Computed values

Si–O bond cleavage in Si(OSiH3)3-OH (a cluster model of SiO2) by HF together with H3O⁺ in aqueous solution, 3 additional explicit water molecules, 1 M preassociated etchant, associative pathway
functional: PBE0-D3(BJ)/SMD//B3LYP-D4
remark: this method missed its lab check; the change with temperature is unreliable
log10 k (Eyring, per bond, k in s⁻¹, 80 °C, 1 M preassociated etchant): -0.4

the aqueous cleavage of the Ge-H bond of Ge(GeH3)3-H (a cluster model of germanium) by water, 3 further explicit waters, in pure water, direct path with no adduct
functional: r2SCAN-D4/SMD//B3LYP-D4
remark: this method missed its lab check; the change with temperature is unreliable; ωB97M-V's barriers for Ge and SiGe are far above those from measured etch rates
log10 of the per-bond transition state theory rate in s⁻¹ at 80 °C in pure H2O: -14.8
log10 of the per-bond transition state theory rate in s⁻¹ at 160 °C in pure H2O: -11.3

Si-O bond breaking by H2F3⁻(aq) in SiO2 modeled as a SiF3-OSi(OH)3 cluster, 3 added explicit waters, c(etchant) = 1 mol/L, along the associative path
functional: ωB97M-V/C-PCM//B3LYP-D4
remark: this method missed its lab check; the change with temperature is unreliable
lg(k/s⁻¹) per bond from Eyring theory at 80 °C and c(etchant) = 1 mol/L: 8.1

wet-etch step in which aqueous H3O⁺ hydrolyzes the Si-C bond of a Si(OH)3-CH2SiH3 cluster representing SiC or SiCO, dissociative route in 1 M etchant with 3 extra explicit solvent waters
functional: DLPNO-CCSD(T)/CBS//B3LYP-D4 plus ωB97M-V/SMD solvation
remark: this method missed its lab check; the change with temperature is unreliable; probably too high, as the hydronium must stay beside the bond
lg(k/s⁻¹) per bond from Eyring theory at 80 °C and c(etchant) = 1 mol/L: -14.1
lg(k/s⁻¹) per bond from Eyring theory at 160 °C and c(etchant) = 1 mol/L: -11.0

aqueous cleavage of the Ge-S bond of Ge(OH)3-SGeH3 (a cluster model of sulfur-passivated germanium) by OH⁻, 3 added explicit waters, c(etchant) = 1 mol/L, along the associative path
functional: PBE0-D3(BJ)/SMD//B3LYP-D4
remark: this method missed its lab check; the change with temperature is unreliable
lg(k/s⁻¹) per bond from Eyring theory at 80 °C and c(etchant) = 1 mol/L: 5.5

aqueous cleavage of the Si-O bond of Si(OH)-O at a corner of the cube Si8O12, whose other corners bear H (a cluster model of SiO2) by OH⁻, 3 added explicit waters, c(etchant) = 1 mol/L, along the associative path
functional: PBE0-D3(BJ)/SMD//B3LYP-D4
remark: this method missed its lab check; the change with temperature is unreliable
lg(k/s⁻¹) per bond from Eyring theory at 80 °C and c(etchant) = 1 mol/L: 1.8

aqueous cleavage of the Si-H bond of Si(SiH3)(CH3)(OH)-H (a cluster model of silicon with carbon) by HF2⁻, 3 added explicit waters, c(etchant) = 1 mol/L, along the associative path
functional: r2SCAN-D4/SMD//B3LYP-D4
remark: this method missed its lab check; the change with temperature is unreliable
lg(k/s⁻¹) per bond from Eyring theory at 80 °C and c(etchant) = 1 mol/L: 3.0

aqueous cleavage of the Si-N bond of Si(OPO(OH)2)(OH)2-NHSiH3 (a cluster model of nitride in phosphoric acid) by water (helped by H3PO4), 3 added explicit waters, c(etchant) = 1 mol/L, along the associative path
functional: r2SCAN-D4/SMD//B3LYP-D4
remark: this method missed its lab check; the change with temperature is unreliable; ωB97M-V's Si-N barriers are far below those from measured etch rates
lg(k/s⁻¹) per bond from Eyring theory at 80 °C and c(etchant) = 1 mol/L: 9.5
lg(k/s⁻¹) per bond from Eyring theory at 160 °C and c(etchant) = 1 mol/L: 8.4